Simulation summary

* transition state of the gas-phase ligand exchange Ir(acac)(CO)2 + GeH4 → IrH(CO)2 + GeH3OC(CH3)(CHC(CH3)(O)), singlet path; acac: acetylacetonate: ωB97X-D3(BJ) imaginary frequency magnitude 68 1/cm, d(Ir–Ge) of the additional bond between the reactants 2.95 Å, MBO of the extra Ir–Ge bond between the two reactants 0.19, sum of Hirshfeld atomic charges Σq over the fragment from reactant 1 -0.03 e
* the reaction N2H4* → NH2NH* + H* on Mo(321) precovered with 6.3 Br per nm², 1.11 nm² cell: optB88-vdW//rev-vdW-DF2 (remark: the same calculation in rev-vdW-DF2 missed its lab check on clean surfaces' barriers; the barrier may be too high, as the path starts above the reactants' lowest state) forward barrier E_a,fwd, referenced to the adsorbed reactant 0.77 eV, reverse activation barrier from the separately adsorbed products 1.56 eV, transition-state energy relative to that on the clean surface, both referenced to the gas phase 0.42 eV
* perovskite BaTiO3 with 1 Nb for Ti and 1 N for O in 8 formula units, lowest arrangement found, stress-free, space group Cm, pseudocubic axes a ≤ b ≤ c: PBEsol on r2SCAN+rVV10 geometries (remark: this method missed its lab check) high-frequency dielectric constant along a 6.02, ε_∞ along b 6.02, ε_∞ (E ∥ c) 5.90
* amorphous indium-gallium oxide (2:1 In:Ga), Ga atom (bonded to 4 O; 3.22 Å from the defect) at an O vacancy with one H 4.4 Å away (charge +1; as H on metal; the missing O was bonded to 1 In and 2 Ga; the metals nearest to the vacant site are Ga at 2.1 Å, Ga at 2.5 Å, In at 2.7 Å, In at 3.1 Å and Ga at 3.2 Å): r²SCAN (remark: not checked against measurements; a learned potential made the glass; without the cell's charged background, about 0.2 eV higher per unit of positive charge; with the core hole its sign may differ) initial-state Ga 1s core-level shift (CLS) from the mean Ga binding energy in the defect-free film 0.11 eV, change in the atom's initial-state Ga 1s binding energy on introducing the defect 0.05 eV
* TiO2 in the rutile structure with Ti partially replaced by Zn and Sb (2 and 4, respectively, in 12 formula units), lowest arrangement found, stress-free, space group Cmmm, the ideal rutile cell's axes a ≤ b: PBEsol on r2SCAN+rVV10 geometries (remark: not checked against measurements) site-averaged aa component of the Ti Born effective charge tensor 4.95 e, mean Ti BEC along b 4.95 e, average c-axis Born charge of titanium 6.78 e, site-averaged aa component of the Sb Born effective charge tensor 6.00 e, mean Sb BEC along b 6.00 e, average c-axis Born charge of antimony 5.17 e
* As dangling bond (backed by two Ga and one Al) with S in place of the As near the interface of Al2O3 on As-terminated GaAs(001), bottom As-terminated (001) GaAs/Al2O3 interface #2, site 1.0 Å into GaAs: HSE06 (remark: one site in one model; a metastable level; the carrier is trapped on other atoms nearby; this method missed its lab check) defect transition level (+1/0) above E_V of GaAs 0.11 eV
* HfZrO4 [Pc], Si on Hf's site next to Si on Hf's site, polar orthorhombic phase, Hf and Zr in alternate (001) planes, charge +1, spin 1/2, about C1 symmetry, nucleus: O with 1 Si at 1.81 Å and 2 Zr at 2.33 to 2.66 Å, with the most spin: HSE06 (remark: a lower, rearranged state exists) ¹⁷O A_iso -50.6 MHz, ¹⁷O anisotropic HFCC A_aniso (A∥ = A_iso + 2A_aniso) -114 MHz, oxygen-17 quadrupole coupling constant (QCC) -10.4 MHz, EFG asymmetry parameter η 0.60, atomic spin population (Voronoi partitioning) 0.717 electrons, integrated s spin density inside the atomic PAW sphere 0.012 electrons
* As DB with one Al, one Ga and one In back bond near the Al2O3/As-terminated In0.5Ga0.5As(001) interface, 1.1 Å into the In0.5Ga0.5As from interface 1, the upper As-terminated (001) face of In0.5Ga0.5As against Al2O3, total charge 0, reaction: As-H + H′2 → As-H′ + HH′: r2SCAN+rVV10 + transition-state theory with a kT/h prefactor (remark: one path at one site in one model; an end point may not be fully relaxed; more than one step, with one saddle converged; not checked against measurements) common logarithm of the forward rate coefficient in s⁻¹, with zero-point correction, at 125 °C 5.5, common logarithm of the forward rate coefficient in s⁻¹, with zero-point correction, at 400 °C 8.8
* OH⁻-mediated Ge–Si bond scission in the SiGe model cluster GeH2(SiH3)-SiH3 in water, 1 further explicit water, etchant at 1 mol/L, direct path with no adduct: ωB97M-V/SMD//B3LYP-D4 (remark: this method missed its lab check; with so few waters the barrier may be far off; ωB97M-V's barriers for Ge and SiGe are far above those from measured etch rates) gas-phase electronic energy component of the Gibbs free energy of activation at 25 °C -55.5 kJ mol⁻¹, contribution of implicit solvation to the free energy of activation at 25 °C 121.9 kJ mol⁻¹, ZPE contribution to ΔG‡ at 25 °C -7.6 kJ mol⁻¹, thermal enthalpy component of the free energy barrier at 25 °C 1.6 kJ mol⁻¹, entropic contribution (−TΔS‡) to the Gibbs free energy of activation at 25 °C 36.2 kJ mol⁻¹
* Si2H6* decomposition to SiH3SiH2* and H* on the (211) face of rhodium carrying 1.7 acetylacetonate groups per square nanometer, 1.78 nm² cell, acac: acetylacetonate: optB88-vdW//rev-vdW-DF2 (remark: not checked against measurements; it may split as it lands) energy change of the surface reaction, each species adsorbed on its own -1.79 eV
* the transition state of the gas-phase protolysis TiBr4 + CH3SH → Ti(CH3S)Br3 + HBr, singlet path: ωB97X-D3(BJ) H···Br separation in the nascent bond 1.56 Å, H–Br Mayer bond order (forming bond) 0.64
* Hf–O bond cleavage by F⁻ in the hafnium silicate cluster model Hf(OSiH3)2(OH)-OSiH3 in aqueous solution, 3 additional explicit waters, etchant concentration 1 mol/L, via initial coordination of the entering group to the metal: B3LYP-D4/C-PCM (remark: this method missed its lab check; the metal has fewer neighbors than in many solids, so may react far more easily than its film; the metal may hold too few waters; ωB97M-V's barriers on metals are below measured ones; forms with a further bridge, which can be much lower, were left out) G(top) − G(bottom) at 25 °C for the two points that set the ωB97M-V barrier 53.6 kJ mol⁻¹
* α-quartz GeO2 [P3_121, #152], (P_Ge–V_O) defect complex, charge -1, C1 symmetry, local vibrational mode: the 5th highest of 7, mostly of atoms other than the defect's P, in a phonon gap: r²SCAN mode kinetic energy fraction on the smaller contributor of 2 nearby Ge atoms 0.03
* Hf0.5Zr0.5O2 + 6.25 at.% Ba (cation basis), orthorhombic Pbca, antipolar, with 3.12% of O sites empty to balance the dopant charge, +2% biaxial strain relative to the polar phase's (001) plane, lowest-energy orientation for this phase, one Hf15Zr15Ba2O62 SQS cell: r²SCAN (remark: not checked against measurements) theoretical electronic band gap (counting any defect levels) 4.35 eV
* a-Si:H supercell of composition H12Si108 (hydrogen atomic fraction 10%), reaction Si-H + HCl → Si-Cl + H2 of one molecule with one Si-H bond, d(Si–H) = 1.49 Å for a single typical bond, attacked Si: 2 H, 2 Si, leaving H: 1 Si: r2SCAN+rVV10 (remark: this method missed its lab check on reaction energies; a learned potential made the glass; some cells of the glass have a lower form) reaction energy ΔE (from the isolated molecule and bare glass, byproduct released as gas, negative if favorable) -0.19 eV
* low-cristobalite SiO2 (101) facet terminated by single silanols at 4.9/nm², N atom (in C9H17N2O3Ti; bonded to 2 C and Ti; one of 2 alike) of the adsorbed product of the step O-Ti(C5H5)(NMe2)2* + O3 → O-Ti(NMe2)2(C5H5O3)* (earlier: TiCp(NMe2)3 binds at O-H and loses NMe2 as HNMe2), θ = 0.61 nm⁻²: PBEsol ΔSCF on r2SCAN+rVV10 geometries (remark: not checked against measurements; the product may have lower forms) core-level N 1s binding-energy shift (relative to N bonded to 2 C and Ti in gaseous TiCp(NMe2)3) 0.90 eV
* pristine Al(111), ordered monolayer of the thiol C8H18S (R-SH → RS* + ½ H2, R = octyl): r2SCAN+rVV10 on rev-vdW-DF2 geometries (remark: this kind of calculation missed its lab check) grafting density giving the lowest per-molecule energy (of 3.63, 4.15 and 4.84) 3.63 molecules/nm²
* InF3 bulk [R-3c], etch reaction InF3(s) + 3 H2O(g) → In(OH)3(g) + 3 HF(g): rev-vdW-DF2//r2SCAN+rVV10 (remark: only r2SCAN+rVV10 has a lab check's verdict) overall reaction energy per atom removed 3.72 eV
* monoclinic P21/c Hf0.5Zr0.5O2 with 3.12% Sr substitution on the cation sublattice and, on the O sublattice, 1.56% charge-compensating plus 3.12% uncompensated vacancies, zero stress, one Zr16Hf15SrO61 special quasirandom structure (SQS): r2SCAN+rVV10 effective coordination number of strontium 5.1, mean bond distance of Sr to its bonded neighbours 2.450 Å, effective coordination number of hafnium 6.5, mean bond distance of Hf to its bonded neighbours 2.121 Å, effective coordination number of zirconium 6.4, mean bond distance of Zr to its bonded neighbours 2.138 Å
* subsurface interstitial B under the ferromagnetic Ni(100) surface, 1.8 B atoms/nm², most stable site 2.15 to 4.3 Å deep: rev-vdW-DF2 frequency ν of the softest of the three localized B modes with the host held fixed 617 1/cm, middle of three vibrational eigenfrequencies with only the B atom free to move 666 1/cm, wavenumber ν̃ of the highest of three localised boron vibrations in a static lattice 669 1/cm
* isolated slab with 6 metal-atom layers built from bulk P42/nmc Hf0.5Zr0.5O2 in the (101) orientation, indexed on a 3.6 × 3.6 × 5.2 Å cell, Hf and Zr in alternate planes, bare, doped with 1 La for Hf and 1 F for O per 45 Å² cell, dopants in the second cation layer: r2SCAN on r2SCAN+rVV10 geometries (remark: the same calculation in r2SCAN+rVV10 missed its lab check; includes a move of the F to the surface; the doped film is only metastable with the dopants in the middle) segregation energy relative to the film center (negative if favorable) -0.233 eV per La
* low-density amorphous structure of InGaZnO4 at 4.75 grams per cubic centimetre, H atom (neighbours In at 1.84 Å (which has 4 O), Zn at 1.85 Å (4 O); nearest O at 2.60 and 2.61 Å) at an O vacancy holding one H (charge 0; as H on metal; the missing O was bonded to 2 In and 1 Zn; nearest metals In at 2.1 Å, Zn at 2.5 Å, In at 2.5 Å, Zn at 2.6 Å and Zn at 3.7 Å): r²SCAN (remark: not checked against measurements; a learned potential made the glass; this form is never the stable one in HSE06) ¹H isotropic hyperfine coupling constant 44.7 MHz, smallest-magnitude principal value of the ¹H hyperfine tensor 40.6 MHz, second-strongest principal hyperfine coupling to the hydrogen-1 nucleus 41.2 MHz, largest-magnitude principal value of the ¹H hyperfine tensor 52.4 MHz
* amorphous oxide with a metal composition of In:Ga:Zn = 2:1:2, O atom (bonded to 2 In and 2 Ga; 3.93 Å from the defect) at interstitial H (charge -1; as a hydroxyl; nearest metals Zn at 2.4 Å, Zn at 2.5 Å, In at 2.7 Å, In at 2.9 Å and In at 3.0 Å): r²SCAN (remark: such values missed their lab check; a learned potential made the glass; it may ionize in a larger cell; metals trap two of the electrons, and in HSE06 such forms are almost never as stable as charge +1; includes a lasting rearrangement of the glass) electric quadrupole coupling constant C_Q of the O-17 nucleus -3.68 MHz, EFG asymmetry parameter η 0.76
* thermal atomic layer deposition of Cu on Cu(111) with Cu(P(CH3)3)(acac) as precursor and CH3CH2OH as co-reactant, doses: 10 Pa for 2 s then 100 Pa for 10 s, with 5 s purges, acac: acetylacetonate: a mean-field microkinetic model on r2SCAN+rVV10//rev-vdW-DF2 (worse than guessing on published processes) (remark: this model missed its lab check; the model has no sink for the precursor's carbon, so any that stays limits growth; no growth of Cu, with solid C favoured; that may be false, as this functional puts deposition too far uphill; a gap in growth may be false, as a full layer can jam in the model) net Cu growth per cycle at 400 °C 0.053 atoms/nm²
* Zn2SnO4 (P4122) with substitutional Mo_Sn on 6.25% of Sn sites, 7.7×10²⁰ /cm³, regularly spaced neutral dopants, constrained to the pristine r2SCAN cell, no SO coupling: TASK on r2SCAN geometries (remark: not checked against measurements) theoretical mean energy of the lowest majority-spin Mo d level in the gap above the valence band edge 1.91 eV, theoretical bottom of the lowest majority-spin Mo d level in the gap (above the valence band edge) 1.82 eV, theoretical top of the lowest majority-spin Mo d-derived in-gap level above the valence band maximum 1.99 eV, occupancy of the lowest-energy majority-spin Mo d level within the gap 100 %, share on Mo of the lowest majority-spin Mo d level in the gap 73 %
* amorphous SiBCN with 8 at.% H (Si28B24N54C8H10 model), reaction Si-C + CH3OH → Si-OCH3 + H-C of one molecule with one Si-C bond, one typical bond, r = 1.9 Å, θ(Si–C–X) = 99°/107°/119°, nearest neighbors of attacked Si: 3 N and 1 C, of leaving C: 2 B and 2 Si: PBE0-D3(BJ) on r2SCAN+rVV10 geometries (remark: not checked against measurements; the glass is a bond-switching model; other bonds change too; this glass's gap and easiest reactions may be those of defects) reactant complex energy with respect to the isolated molecule and the empty glass -1.15 eV
* SiO2 on the polar faces of Al0.25Ga0.75N, added F atom (bonded to 2 Ga at 1.99 to 2.16 Å with an angle of 90°; 0.5 Å into the amorphous SiO2 from the interface at the metal face (0001) of Al0.25Ga0.75N) at a Ga dangling bond (backed by three N) with added F (charge 0; 0.2 Å into the Al0.25Ga0.75N from the interface at the metal face (0001) of Al0.25Ga0.75N) in a stack: HSE06 (remark: one small model of the interface) ground-state IAO charge of F -0.48 e
* Ni2Al3 [P-3m1, #164], vacancy-assisted Sc migration, on the Al sublattice, in a pair with one Al vacancy: RPBE on r2SCAN geometries (remark: the same calculation in r2SCAN missed its lab check; an upper bound) activation energy for diffusion with a frozen-in vacancy concentration 0.57 eV
* Ti at the coincidence interface of Rh(111) with Ti(0001), preferred site, one solute per 1.00 nm², interface cell of 16:13 surface cells, relative rotation 13.9°, strain applied to Ti 1.6% and 1.6%: r²SCAN (remark: an idealized interface, with no sites tried inside the Ti) shortest Ti–Rh interatomic distance involving the solute 2.65 Å, Ti solute charge from Bader analysis 1.54 e, Hirshfeld magnetic moment of the Ti solute 0.00 μB, Ti solute Voronoi volume 13.9 Å³
* Al3Sc [Pm-3m], interstitial N next to a vacancy of Sc: RPBE + defect scattering theory (remark: not checked against measurements) residual resistivity increase per at.% of defects, dilute limit 24.3 μΩ cm per at.%
* RuAl [Pm-3m], in tension along [210], other stresses relaxed: r²SCAN (remark: past the first instability in r2SCAN) ε_trans along [001] at ε_axial = +17.5% -4.2 %, ε_trans along [001] at ε_axial = +19.1% -4.6 %, ε_trans along [001] at ε_axial = +19.7% -4.7 %, ε_trans along [001] at ε_axial = +20% -4.8 %, ε_trans along [001] at ε_axial = +20.6% -5.2 %, ε_trans along [001] at ε_axial = +21.2% -6.7 %
* surface reaction Ir(CH2CHCH2)(CO)3_ads → Ir(CH2CHCH)(CO)3_ads + H_ads on Ir(111) with 5.6 × 10¹⁴ cm⁻² of preadsorbed CO, 1.61 nm² of surface per periodic cell: harmonic transition-state theory on r2SCAN+rVV10//rev-vdW-DF2 (remark: the same calculation in rev-vdW-DF2 missed its lab check on clean surfaces' barriers; the barrier may be far too high, as the path may not begin at the reactant's lowest pose; may be too fast, as any rise to the separated fragments isn't counted) log10 of the reactive uptake coefficient at 300 °C, excluding site blocking by the layer 0.0